Q: What does TPSS give for Ba1 O6 Rh1 Te1 (space group P312)?
A: The calculated electronic band gap is 0.0 eV.

Q: What does rMS-RPBEl give for Ti9Al3C2N (space group P-3m1) (-3.6% biaxial strain in the (10-10) plane)?
A: The average DOS within approximately ±0.4 eV of the Fermi level is 0.682 states/eV per atom.

Task: estimate the r²SCAN+rVV10 result for Br1 Pd1 S1 (space group C2/m) (-1.5% isotropic strain within the (001) plane).
Answer: strain-induced change in total energy 2.937 meV atom⁻¹ and mean in-plane stress σ∥ (positive = tensile) -1.350 GPa

Q: What does HSE06 give for Ag2 Se2 Si1 Te2 Zn1 (space group C2)?
A: The electron effective mass m* is 0.13 m_e.

Task: estimate the PET-OMat-S (machine-learned potential) result for In2 Mg1 N4 Si1 (space group I-42m).
Answer: ΔHf -0.5 eV/atom

Task: estimate the PBEsol result for Mo1 Nb2 V1 (space group P4/mmm).
Answer: Debye temperature from elastic wave velocities 302.5 K

Task: estimate the HSE06 result for β-Ge3N4 (space group P63/m) (+2% biaxial strain in the (11-20) plane).
Answer: electron effective mass m* 0.26 m_e

Task: estimate the HSE12 result for Ti3MoCo2Si2Ge (space group Amm2).
Answer: calculated electronic band gap 0.0 eV

Q: What does SevenNet-0 (machine-learned potential) give for Ca1 O4 Ru1 (space group I4_1/a) (remark: not the ground state)?
A: The single-crystal elastic constant C44 is 33.59 GPa, the isotropic Poisson ratio (VRH) is 0.310, the polycrystalline longitudinal elastic wave velocity vl is 5.405 km s⁻¹, the shear sound speed (polycrystalline) is 2.835 km s⁻¹ and the Debye temperature from elastic wave velocities is 397.1 K.

Q: What does LDA+U give for Cr1 Cs1 S7 Sb2 (space group C2)?
A: The net spin moment is 0.3 Bohr magnetons per atom.

Q: What does HSEsol+SOC give for NiAs-type AlAs (uniaxial strain ε = +1% along [0001])?
A: The average DOS within approximately ±0.2 eV of the Fermi level is 0.154 states/eV per atom, the average Fermi velocity is 6.955 10⁵ m/s, the strain-induced change in total energy is 0.657 meV atom⁻¹ and the uniaxial tensile stress (negative in compression) is 1.300 GPa.

Q: What does HSE06 give for Al2 C2 Nb1 Zr3 (space group P3m1) (-1% isotropic strain within the (0001) plane)?
A: The average DOS within approximately ±0.2 eV of the Fermi level is 0.217 states/eV per atom.